First-principles data

[PBEsol on HSE06 geometries] monoclinic HfO2 (P21/c), W on Hf's site next to Y on Hf's site, charge 0, spin 1/2, about C1 symmetry, nucleus: W with 7 O at 1.92 to 2.22 Å, part of the defect and with the most spin (remark: transition-metal guests' couplings missed their lab check; much of the isotropic part may be the PAW potential's error; the PAW potential made test molecules' isotropic parts too large; the orbital term is left out, and may be large; the isotropic part lacks core polarization): ¹⁸³W Fermi contact coupling a_iso = -111 MHz